Simulation summary

Ba3SrMg2Si4O14 [Cm] | DD-RSH-CAM | calculated band gap: 8.47 eV
YAsSe [Pnma], (010) facet, 5.8 Å thick | DFT-PBEsol | mean distance to the nearest neighbour: 2.774 Å | distance between the film's outermost nuclei: 4.054 Å | shortest distance between two atoms: 2.709 Å
FeRu₂Ta [Fm3̄m], (110) facet, 4.3 Å thick | vdW-DF2 | calculated band gap: 0.00 eV
Ta4GaP [P4/mcc] | SOGGA | density of states within about 0.4 eV of the Fermi level: 0.533 states/eV per atom
Y₅Ge₃ [Fmmm], neutral vacant germanium site (VGe) (9-fold site), yttrium-rich, 32 atoms/cell | DFT-PBEsol | formation energy: 0.91 eV
Hf3Mn2Pd [P4/mmm], (110) surface, 9.0 Å film | DFT-HSE06 (remark: doubtful: the cells may differ in a second way, such as a distortion that only some of them made, so their differences needn't come from the stated change) | largest spin moment on one atom: 3.887 μB
Nb4B2SnS [P-6m2], (11-20) surface, 4.9 Å film | DFT-r2SCAN | mean distance to the nearest neighbour: 2.316 Å | distance between the film's outermost nuclei: 3.909 Å | shortest distance between two atoms: 2.179 Å
SrPt2B [P3212], Ga substituting for B, 1 in 9 | DFT-r2SCAN | substitution energy: -0.32 eV
RhHfGe [P6̄2m], (101̄0) facet, 5.7 Å thick | DFT-PBEsol | work function: 4.08 eV
SnGe₃ [Imm2], (010) facet, hydrogen-terminated film, 6.8 Å thick | HISS | calculated smallest direct gap: 0.845 eV
CuBS2 [I-42d], Pt substituting for Cu, 1 in 8 | DFT-r2SCAN | substitution energy: 1.70 eV
TaZr₂S₆, neutral vacant zirconium site (VZr) in a sheet, 27-atom cell, μi = μi(pure element) | rev-vdW-DF2 (remark: doubtful: it includes the strain energy of another functional's geometry) | formation energy: 5.94 eV